Computed values

Task: estimate the PBEsol result for LiAgScAlSe4 in Ama2.
Answer: enthalpy of formation -0.92 eV atom⁻¹